First-principles data

Q: What does GW (G0W0 from PBE) give for Sc$_{2}$InAlN$_{4}$ (P2/m) (biaxial ε$_{∥}$ = -1.5%, (001) plane)?
A: The theoretical band gap E$_{g}$ is 2.45 eV.

Q: What does r2SCAN+D3(BJ) give for SbGaS$_{2}$Te (Imm2) (at a pressure of 2 GPa) (remark: doubtful: the gap is so narrow that the bands may be crossed or inverted)?
A: The theoretical direct gap E$_{g}$,dir is 0.056 eV.

Task: estimate the HSE06 result for BaPbZr2O6 (I4mm).
Answer: theoretical band gap E$_{g}$ 4.77 eV

Q: What does PBEsol give for rocksalt tin telluride (Fm$\bar{3}$m) (biaxial ε$_{∥}$ = +2%, (001) plane)?
A: The E$_{strain}$ is 10.03 meV per atom and the mean in-plane stress (negative in compression) is 2.454 GPa.

Task: estimate the PBE+D3(BJ) result for MgZn$_{3}$S$_{2}$Te$_{2}$ (P3m1).
Answer: ΔH$_{f}$ -0.67 eV/atom

Q: What does MACE-MPA-0 (machine-learned potential) give for BST50 (Fm$\bar{3}$m) (biaxial ε$_{∥}$ = -0.75%, (111) plane)?
A: The E$_{strain}$ is 1.679 meV per atom and the mean in-plane stress (negative in compression) is -2.860 GPa.

Task: estimate the HSE06@PBE result for GeSi$_{2}$O$_{6}$ (C222) (+1.6% biaxial strain in (001), no Poisson relaxation).
Answer: theoretical direct gap E$_{g}$,dir 6.490 eV

Task: estimate the PBEsol result for TaNbRu6 (P4/mmm).
Answer: DOS near E$_{F}$ (about ±0.2 eV) 1.133 states/eV per atom

Task: estimate the LDA result for Pb3ZrTi2O9 (Cm) (remark: doubtful: it includes the strain energy of another functional's geometry).
Answer: ΔH$_{f}$ -2.67 eV/atom

Q: What does GFN1-xTB (tight binding) give for cubic diamond (carbon) (biaxial ε$_{∥}$ = +1%, (110) plane) (remark: without LO-TO splitting)?
A: The highest optical phonon frequency at Γ is 1310 cm-1.
Measurements on unstrained C (diamond, Fd-3m) find a highest zone-centre phonon of 1332 cm⁻¹ (single crystal, T2g, Raman).

Q: What does SevenNet-l3i5 (machine-learned potential) give for Pb2ZrSnO6 (P4/mmm)?
A: The V/N is 14.5 Å³ per atom.

Task: estimate the rigid-ion Morse (force field) result for BaSrZrGeO$_{6}$ (F$\bar{4}$3m) (remark: without LO-TO splitting).
Answer: highest optical phonon frequency at Γ 909 cm-1

Q: What does r2SCAN give for SrAl$_{2}$TiO$_{6}$ (R32)?
A: The hole conductivity effective mass (directional harmonic mean) is 1.339 m₀.

Task: estimate the HSE06@PBE result for CdZrO$_{2}$Br$_{2}$ (P4mm).
Answer: theoretical band gap E$_{g}$ 2.98 eV

Task: estimate the PBEsol result for Mg$_{6}$AuSb (Amm2) (fixed Mg$_{6}$CuSb cell).
Answer: theoretical band gap E$_{g}$ 0.00 eV

Task: estimate the PET-OMAD-S (machine-learned potential) result for Hg$_{2}$BiBr (P3m1).
Answer: wavenumber of the lowest-lying optical phonon at the Brillouin zone centre (negative if imaginary) 32.88 cm-1

Q: What does PBEsol give for Hf2ZrCN2 (Pm)?
A: The lattice parameter a is 5.578 angstrom, the unit cell dimension b is 3.222 angstrom, the c-axis lattice parameter is 7.874 angstrom, the ρ$_{calc}$ is 11.46 g/cm^3, the average nearest-neighbor distance is 2.256 angstrom and the angle between the a and c axes of the conventional cell is 90.06 degrees.

Q: What does PBEsol give for Hf$_{3}$ZrO$_{8}$ (Pmm2) (biaxial ε$_{∥}$ = +0.75%, (100) plane)?
A: The first-shell Zr bond distance (max.) is 2.077 angstrom and the perpendicular strain ε$_{⊥}$ along the (100) normal is -0.585 %.

Q: What does r2SCAN give for Co$_{4}$TiAl$_{3}$ (Im$\bar{3}$m)?
A: The DOS near E$_{F}$ (about ±0.2 eV) is 0.335 states/eV per atom, the spin polarization near the Fermi level is 93.68 % and the max. atomic spin moment m$_{s}$ is 0.534 μ_B.

Task: estimate the r2SCAN result for YNb (Pm-3m) (remark: doubtful).
Answer: DOS at the Fermi level 1.996 states/eV per atom

Q: What does PET-OMAD-S+D3(BJ) (machine-learned potential) give for In2Ga3P3As2 (Cm) (-0.75% biaxial strain in the (100) plane)?
A: The E$_{strain}$ is 1.115 meV per atom and the mean in-plane stress (negative in compression) is -1.040 GPa.

Task: estimate the PBEsol result for Zn$_{4}$Se$_{3}$Te (P3m1).
Answer: ΔH$_{f}$ -0.57 eV/atom

Task: estimate the PBEsol result for MoIrGe$_{2}$ (P2$_{1}$) (biaxial ε$_{∥}$ = -0.8%, (001) plane).
Answer: theoretical band gap E$_{g}$ 0.00 eV

Task: estimate the SCAN result for HfV$_{3}$O$_{8}$ (P$\bar{4}$m2).
Answer: total magnetic moment per atom 0.25 Bohr magnetons per atom